Simulation summary

GLLB-SC predicts that a sheet of W2MoS6 (Cm) (3 layers) has a calculated smallest direct gap of 1.964 eV. r²SCAN gives substitutional Pt on the Pd site in CsCl-type LiPd (substitution level 1/16) (remark: doubtful: it includes the strain energy of another functional's geometry) a substitution energy of -0.25 eV.